Calculated properties

Task: estimate the r2SCAN+rVV10 result for the rock salt-type TiC (110)–Ag (111) interface.
Answer: spacing 2.12 Å

Q: What does r2SCAN+rVV10 with HSE06 band edges give for a tetragonal CuAl2 (110) contact on rhombohedral Ga2O3 (0001) (remark: this method failed a lab check: a barrier's change between two metals on one substrate)?
A: The electron barrier is -0.0328 eV and the hole barrier is 4.67 eV.

Task: estimate the HSE06 with spin-orbit coupling where it matters, averaged at 300 K, over all directions result for chalcopyrite AlAs2Ga.
Answer: mean hole mass in HSE06 0.46 mₑ

Q: What does r2SCAN+rVV10 give for Cmcm ZrTe5(021) on F-43m BAs(110)?
A: The shortest distance across is 2.24 Å and the interface dipole is -0.0561 eV.

Task: estimate the r2SCAN+rVV10 with HSE06 band edges result for single-layer SnS/Ru (0001) (remark: the sheet didn't stay whole; this method failed a lab check: a barrier's change between two contacts, against spectra).
Answer: electron barrier 0.880 eV and hole barrier 1.26 eV

Task: estimate the r2SCAN+rVV10 with HSE06 band edges result for Pm-3m FeRh(100) on P63/mmc SrAgP(10-10) (remark: this method failed a lab check: a barrier's change between two metals on one substrate).
Answer: electron barrier 1.03 eV and hole barrier -0.0848 eV

Q: What does r2SCAN+rVV10 with HSE06 band edges give for a 1T'-MoTe2 (001) contact on enargite Cu3AsS4 (010) (remark: this method failed a lab check: a barrier's change between two metals on one substrate)?
A: The electron barrier is 0.342 eV and the hole barrier is 0.628 eV.

Q: What does r2SCAN+rVV10 with HSE06 band edges give for zinc-blende ZnTe (110)/orthorhombic Ca2SiO4 (100)?
A: The valence offset (film less substrate) is 2.31 eV and the conduction offset (film less substrate) is -1.59 eV.

Task: estimate the r2SCAN+rVV10 result for P-6m2 WN(0001) on Pmc21 ScAlN2(100) [wurtzite (11-20)] (remark: this method failed a lab check: work of separation).
Answer: work of separation 3.91 J/m²

Task: estimate the r2SCAN+rVV10 result for a NaTl-type LiGa (100)/α-Pt2Si (100) junction.
Answer: work of separation 2.52 J/m², shortest distance across 2.45 Å and contact potential -1.64 eV

Q: What does r2SCAN+rVV10 give for a fcc Pt (100)/tetragonal Hf5Te4 (110) junction, fit 2?
A: The work of separation is 2.99 J/m², the shortest distance across is 2.54 Å and the contact potential is 2.37 eV.

Q: What does r2SCAN+rVV10 with HSE06 band edges give for cubic GeTe (100)/orthorhombic Pb2OClF (001), fit 2?
A: The valence offset (film less substrate) is 3.18 eV and the conduction offset (film less substrate) is 0.125 eV.

Q: What does r2SCAN+rVV10 give for a tetragonal Hf3Si2 (100)/fcc Cu (110) junction, fit 3?
A: The work of separation is 3.80 J/m², the shortest distance across is 2.35 Å and the contact potential is -1.16 eV.

Q: What does r2SCAN+rVV10 with HSE06 band edges give for a fcc Cu (100) contact on rhombohedral NdAlO3 (11-20) (remark: this method failed a lab check: a barrier's change between two metals on one substrate; 4f levels left out)?
A: The electron barrier is 1.82 eV and the hole barrier is 3.85 eV.

Q: What does HSE06 with spin–orbit coupling give for the junction between In0.625Ga0.375As0.5625Sb0.4375 and GaSb, pseudomorphic on InAs(110)?
A: The electron barrier from the first layer into the second is 0.633 eV, the hole barrier from the first layer into the second is -0.245 eV, the theoretical first layer's gap is 0.232 eV and the theoretical second layer's gap is 0.619 eV.

Q: What does r2SCAN+rVV10 with HSE06 band edges give for a hexagonal Ru (0001) contact on orthorhombic Rb2PtS2 (011) (remark: this method failed a lab check: a barrier's change between two metals on one substrate)?
A: The electron barrier is 0.404 eV and the hole barrier is 2.01 eV.